Simulation summary

[MS-PBEl] YTiNbIr₂(100) surface (I4̄m2), thickness t = 8.6 Å: E_vac − E_F = 3.91 eV